Calculated properties

Q: What does r2SCAN+rVV10 give for an N atom (in C8H25N4Sn; bonded to 2 C and Sn) of reacted Sn(NMe2)4 (turned into C8H25N4Sn (with H from the slab, on Hf and O)) on amorphous HfO2 with 6.7 OH per nm² (coverage 0.84 per nm²) (remark: one small patch, and a learned potential made the glass; other products may be lower)?
A: The bond length N-C is 1.44 Å, the bond length N-Sn is 2.07 Å and the height above the adsorbate-free surface's top heavy atom is 2.2 Å.

Task: estimate the r2SCAN+rVV10 result for an N atom (in C3H10AlN; bonded to 3 C and Al) of reacted AlH3(NMe3) (split into C3H11AlN (on Co and Si) and H (on Co)) on bare CoSi2(111) slab whose topmost trilayer is Si–Co–Si (coverage 0.91 per nm²) (remark: other products may be lower).
Answer: bond length N-C 1.48 Å, bond length N-Al 2.04 Å and height above the adsorbate-free surface's top heavy atom 3.3 Å

Q: What does r2SCAN+rVV10 give for an N atom (in C10H24MoN3; bonded to 2 C and Mo) of the adsorbed product of the step Si-H* + Mo(NtBu)2(NMe2)2 → Si-Mo(NtBu)2(NMe2)* + HNMe2 on (2×1)-reconstructed Si(100) surface with each dimer atom capped by one H (coverage 0.85 per nm²) (remark: the product may have lower forms)?
A: The bond length N-C is 1.45 Å, the bond length N-Mo is 1.95 Å and the height above the adsorbate-free surface's top heavy atom is 3.3 Å.

Q: What does HSE06 at r2SCAN's lattice give for P on Si's site next to interstitial N in 4H-SiC in P63mc (4H polytype, charge 0, Cs symmetry)?
A: The bond length N-C (at the defect) is 1.415 Å and the bond length P-N (at the defect) is 1.567 Å.

Q: What does r2SCAN+rVV10 give for an N atom (in C4H12N2Sn; bonded to 2 C and Sn; accepting an H bond from O) of the adsorbed product of the step O-Sn(NMe2)3* + H → O-Sn(NMe2)2* + HNMe2 (earlier: Sn(NMe2)4 binds at O-H and loses NMe2 as HNMe2) on α-cristobalite SiO2(101) with 4.9 single silanols per nm² (coverage 0.61 per nm²) (remark: the product may have lower forms)?
A: The bond length N-C is 1.46 Å, the bond length N-Sn is 2.14 Å, the hydrogen-bond length from H to its acceptor (accepted from O) is 1.60 Å and the height above the adsorbate-free surface's top heavy atom is 1.8 Å.

Q: What does r2SCAN+rVV10 give for an N atom (bonded to C and Ta) of gaseous (tert-butylimido)tris(diethylamido)tantalum (Ta(NtBu)(NEt2)3) (isolated molecule)?
A: The bond length N-C is 1.43 Å and the bond length N-Ta is 1.78 Å.

Q: What does r2SCAN+rVV10 give for an N atom (in C6H18N3O3Zr; bonded to 2 C and Zr) of the adsorbed product of the step O-Zr(NMe2)3* + O3 → O-Zr(NMe2)2(NMeCH2-OOOH)* (earlier: Zr(NMe2)4 binds at O-H and loses NMe2 as HNMe2) on hydroxylated monoclinic ZrO2(-111) surface (4.5 bridging OH/nm²) (coverage 0.75 per nm²) (remark: the product may have lower forms)?
A: The bond length N-C is 1.45 Å, the bond length N-Zr is 2.09 Å and the height above the adsorbate-free surface's top heavy atom is 3.2 Å.

Task: estimate the r2SCAN+rVV10 result for an N atom (bonded to 2 C and Si, and to Cu of the surface; one of 2 alike) of intact adsorbed SiMe2(NMe2)2 on clean Cu(111) surface (coverage 1.14 per nm²).
Answer: bond length N-C 1.48 Å, bond length N-Si 1.78 Å, bond length N-Cu (to the surface) 2.32 Å and height above the adsorbate-free surface's top heavy atom 2.5 Å

Task: estimate the r2SCAN+rVV10 result for an N atom (in C8H23N4Ti; bonded to 2 C and Ti) of reacted Ti(NMe2)4 (split into C8H23N4Ti (on W) and H (on W)) on clean W(110) surface (coverage 0.88 per nm²) (remark: other products may be lower).
Answer: bond length N-C 1.45 Å, bond length N-Ti 1.95 Å and height above the adsorbate-free surface's top heavy atom 4.6 Å

Q: What does r2SCAN+rVV10 give for an N atom (in C2H6N; bonded to 2 C, and to Si of the surface) of the adsorbed product of the step SiMe3(NMe2) → SiMe3* + NMe2* on pristine β-Si3N4(0001) (coverage 0.67 per nm²) (remark: the surface is metastable, as it has a lower form; the product may have lower forms)?
A: The bond length N-C is 1.45 Å, the bond length N-Si (to the surface) is 1.70 Å and the height above the adsorbate-free surface's top heavy atom is 1.3 Å.

Q: What does r2SCAN+rVV10 give for an N atom (bonded to 3 C, and to Ru of the surface) of intact adsorbed NMe3 on Ru(0001), with a quarter layer of O in hcp hollows (2×2) (coverage 0.99 per nm²)?
A: The bond length N-C is 1.48 Å, the bond length N-Ru (to the surface) is 2.41 Å and the height above the adsorbate-free surface's top heavy atom is 1.3 Å.

Task: estimate the r2SCAN+rVV10 result for an N atom (in C6H18HfN3; bonded to 2 C and Hf) of the adsorbed product of the step Hf(NMe2)4 → Hf(NMe2)3* + NMe2* on clean Mo(110) surface (coverage 0.89 per nm²) (remark: the product may have lower forms).
Answer: bond length N-C 1.45 Å, bond length N-Hf 2.05 Å and height above the adsorbate-free surface's top heavy atom 4.1 Å